| Crystal | Symmetry | Case | Functional | Remark | Result | observed |
|---|---|---|---|---|---|---|
| rhombohedral GeBr3 | #148 | at the lattice parameters of GeI3 | rev-vdW-DF2 | - | orientationally averaged effective hole mass (harmonic average) 2.410 m_e | - |
| monoclinic C2HgN2Se2 | #12 | P = 0.5 GPa | TM | - | orientationally averaged effective hole mass (harmonic average) 1.076 m_e | - |
| Hf2SnSSe5 | P3m1 | +2% biaxial strain in the (0001) plane, other dimensions held | rev-vdW-DF2 | - | orientationally averaged effective hole mass (harmonic average) 0.664 m_e; total energy per atom referenced to zero strain 8.225 meV atom⁻¹; average in-plane stress (σ_xx + σ_yy)/2 (tensile > 0) 2.602 GPa | - |
| triclinic C16H20S2 | #2 | - | rVV10 | doubtful | orientationally averaged effective hole mass (harmonic average) 3.064 m_e | - |
| BAl2P2As | P3m1 | - | r2SCAN-L | - | orientationally averaged effective hole mass (harmonic average) 0.336 m_e | - |
| monoclinic TeAsI | #11 | (100) in-plane biaxial strain of +2.4%, no out-of-plane cell relaxation | PBEsol+D3(BJ) | - | orientationally averaged effective hole mass (harmonic average) 0.973 m_e | - |
| tetragonal Sr2Ca2Sb2Se | #139 | at the lattice parameters of Ba2Ca2Sb2Se | TASK | - | orientationally averaged effective hole mass (harmonic average) 0.565 m_e | - |
| hexagonal diamond Si | P63/mmc | +2.25% shear strain between [0001] and [1-100] | DFT (PBEsol) | doubtful: the gap is so narrow that the bands may be inverted | orientationally averaged effective hole mass (harmonic average) 0.262 m_e | unstrained Si (phase not stated): hole mass = 0.16 m_e (smallest effective mass) |
| rhombohedral InTlF6 | #148 | at the lattice parameters of BiTlF6 | r2SCAN meta-GGA | doubtful | orientationally averaged effective hole mass (harmonic average) 1.695 m_e | - |
| trigonal PbInAlF6 | #149 | - | rMS-RPBEl | doubtful: it relaxed to a cell whose proportions differ from the given one's by over 8% | orientationally averaged effective hole mass (harmonic average) 3.500 m_e | - |
| orthorhombic ZnTe | #62 | P = 1 GPa | r2SCAN meta-GGA | - | orientationally averaged effective hole mass (harmonic average) 0.300 m_e | ZnTe (zinc blende, F-43m) at ambient pressure: hole mass = 0.6 m_e (single value) |
| monoclinic Lu2Bi4O9 | #5 | at the lattice parameters of La2Bi4O9 | EV93 | doubtful | orientationally averaged effective hole mass (harmonic average) 3.036 m_e | - |
| Pb2Sn2SeTe3 | C2/m | - | r2SCAN meta-GGA | doubtful | orientationally averaged effective hole mass (harmonic average) 0.083 m_e | - |
| tetragonal AgCdSbS4 | #82 | - | r2SCAN+D3(BJ) | - | orientationally averaged effective hole mass (harmonic average) 1.016 m_e | - |
| rhombohedral CaBi2SnO6 | #146 | - | DFT (PBEsol) | doubtful | orientationally averaged effective hole mass (harmonic average) 8.677 m_e | - |
| YSc2InN4 | Pmmm | - | r2SCAN meta-GGA | doubtful | orientationally averaged effective hole mass (harmonic average) 0.592 m_e | - |